Calculated properties

argyrodite Li6PO5Cl
functional: rSCAN
V/N: 10.6 Å³ per atom

ordered Mg0.5Hg0.5GeP2 (space group I-4, No. 82), uniaxial strain ∥ [001]: +2.4%
functional: WC
average electron effective mass: 0.09 m_e

TiTaCr (space group Imma, No. 74)
functional: MACE-MPA-0 (machine-learned potential)
ΔEf: 0.03 eV/atom

Rh5Al3 (space group Cmmm, No. 65), +2% biaxial strain parallel to (010)
functional: HSE12
density of electronic states g(E) within roughly 0.2 eV on either side of the Fermi level: 0.297 states/eV per atom
E_strain: 12.75 meV per atom
average of the two in-plane principal stresses (tension taken as positive): 7.261 GPa